At the r²SCAN ΔSCF level, a Be–O defect pair (BeGa–OAs) in GaAs (charge 0, atom: Be with 3 As at 2.21 Å, part of the defect) (remark: such values missed their lab check, which had only other elements; one k-point can split like atoms by about 0.3 eV) shows a Be 1s binding energy minus that of beryllium substituting for gallium in charge state -1 of 0.72 eV.